When interstitial chlorine (Cl_i) in ZB GaAs (q = +1, no scattering by free electrons or holes) is calculated with r2SCAN + T-matrix and Boltzmann transport (remark: this method missed its lab check on dopants that give free carriers; the defect's scattering is probably a little low; rough, as an atom is too loosely held to be harmonic), the defect concentration at which κ_latt(300 K) is 10% below its defect-free value is 7.1e+18 cm⁻³ and the defect concentration at which κ_latt(300 K) is 50% below its defect-free value is 1.2e+20 cm⁻³.